GeSi2N4 (P21/m), (010) surface, 4.4 Å film
functional: PBE0@PBE
calculated electronic band gap: 2.6 eV

Fe2PCl (P4mm)
functional: DFT (LDA)
remark: doubtful
calculated electronic band gap: 0.0 eV

CoCuSi4 (R-3m)
functional: SevenNet-0 (machine-learned potential)
remark: doubtful: it relaxed to a cell whose proportions differ from the given one's by over 8%
volume per atom: 14 Å³/atom

Au3Cd2 (C2/m)
functional: SevenNet-0 (machine-learned potential)
softest optical mode frequency at q = 0 (negative if unstable): 42.47 cm-1

Ga2O3 (gallium oxide), slab cut parallel to the (100) plane, thickness ~12 Å, Al replacing the outermost Ga atoms
functional: DFT (LDA)
average nearest-neighbor distance: 1.841 Å
vertical height h between the lowest and highest atoms: 9.779 Å
minimum distance d_min from a substitution site to any atom in the rest of the slab: 1.797 Å

orthorhombic TaNbW2O8 (tantalum niobium tungsten oxide) (No. 65), (010) surface plane, 3.5-Å-thick slab
functional: DFT (PBE)
remark: doubtful: it includes the strain energy of another functional's geometry
γ_surf: 1.5 J/m²

monoclinic Cu2InAlO4 (copper indium aluminum oxide) (No. 12), (010) surface plane, 7.7-Å-thick slab
functional: RPBE
ionization potential: 4.5 eV

trigonal ZrOsP (zirconium osmium phosphide) (No. 157), Se substitutional on P (Se_P) (next to 6 Os and 3 Zr), 1 in every 9 substituted
functional: DFT (PBEsol)
substitution energy: 1.8 eV

W2TaMoSe8 (tungsten tantalum molybdenum selenide), free-standing 2D crystal
functional: GFN1-xTB (tight binding)
D(E) averaged from about 0.4 eV below to about 0.4 eV above E_F: 0.374 states/eV per atom

β-Si3N4, neutral interstitial N (N_i), supercell of 28 atoms, under nitrogen-rich conditions
functional: DFT (LDA)
remark: doubtful: it includes the strain energy of another functional's geometry
E_form: 4.4 eV

YScN2 (P4/nmm), (100) surface, 8.4 Å film
functional: hybrid DFT (HSE06)
ionization potential: 3.2 eV

trigonal PtCrSb2 (platinum chromium antimonide) (No. 164), (10-10) surface plane, 3.6-Å-thick slab
functional: DFT (PBEsol)
γ_surf: 0.8 J/m²